Calculated properties

alpha-Ti (P63/mmc) / vdW-DF3-opt2 / density of states within about 0.2 eV of the Fermi level 1.129 states/eV per atom / mean Fermi velocity 2.708 10⁵ m/s
orthorhombic CaYSn2 (Amm2, no. 38) / HSEsol / density of states within about 0.2 eV of the Fermi level 0.512 states/eV per atom / mean Fermi velocity 4.701 10⁵ m/s
tetragonal FePtSi2 (P4/mmm, no. 123) / r²SCAN+SOC / density of states within about 0.2 eV of the Fermi level 0.268 states/eV per atom / largest spin moment on one atom 1.713 μB / largest orbital moment on one atom, in size 0.009 μB
orthorhombic MoNi3 (Pmmm, no. 47) / PBEsol / density of states within about 0.2 eV of the Fermi level 1.046 states/eV per atom / mean Fermi velocity 2.896 10⁵ m/s / shear modulus (Hill average) 99.58 GPa / Young's modulus (Hill average) 263.6 GPa / Drude plasma energy (mean over directions) 5.295 eV / resistivity times mean free path, ρλ (mean over directions) 7.160 10⁻¹⁶ Ω m²
Y2Al (I4/mcm) / HSE06 / density of states within about 0.2 eV of the Fermi level 1.153 states/eV per atom
cubic MnCo2Ge (Fm-3m, no. 225), uniaxially strained by -0.8% along [111] / HSE06 / density of states within about 0.2 eV of the Fermi level 0.454 states/eV per atom / spin polarisation near the Fermi level -26.72 % / largest spin moment on one atom 3.644 μB / energy relative to the unstrained cell 0.564 meV/atom / uniaxial stress, positive in tension -2.107 GPa [observed: unstrained MnCo2Ge (L21, Fm-3m): ordered moment 3.6 μB (for Mn)]
Ni2AuSn2 (P3m1), at 3 GPa / revTPSS / density of states within about 0.2 eV of the Fermi level 0.397 states/eV per atom
tetragonal Sc3RhIn2 (P4/mmm, no. 123) / r²SCAN / density of states within about 0.2 eV of the Fermi level 0.581 states/eV per atom